Simulation summary

1. bare Cu(111) vs. hydroxylated m-ZrO₂(-111), σ(μ-OH) = 4.5 nm⁻², initial uptake of dichlorobis(cyclopentadienyl)hafnium with no inhibitor, precursor gas at 10 Pa: transition-state theory on r2SCAN+rVV10 (no better than guessing on published processes) (remark: this method missed its lab check on sticking probabilities; first steps on ideal surfaces, not a film's selectivity; the limits are for a further step that takes 1 s or no time; this approach missed its lab check on selectivity; uptake on Cu(111) may be too high; uptake on ZrO2 may be too high) lower limit of the common logarithm of the Cu(111)-to-ZrO₂ uptake-rate ratio at 250 °C -5.3, lower limit of the common logarithm of the Cu(111)-to-ZrO₂ uptake-rate ratio at 350 °C -4.9, upper limit of log10 of the uptake rate on Cu(111) over that on ZrO₂ at 250 °C 0.0, upper limit of log10 of the uptake rate on Cu(111) over that on ZrO₂ at 350 °C 0.1
2. amorphous SiO2 with 4.1 OH per nm², reaction C7H5O2* + H* → PhCOOH at a full inhibitor layer of benzoic acid (bound by PhCOOH + OH* → C7H5O2* + H2O; 3.4 per nm²), 1.45 nm² cell: rev-vdW-DF2//r2SCAN+rVV10 (remark: r2SCAN+rVV10 missed its lab check on layers' densities and losses; one patch of a glass that a learned potential made; the slab has a lower form) ΔE_r (products adsorbed on the surface) 0.73 eV, E_rxn, separated final state 1.52 eV, byproduct desorption energy, E_des 0.79 eV